Computed values

PbBe2S3 [P-3m1] | GGA-PBEsol | B0: 90 GPa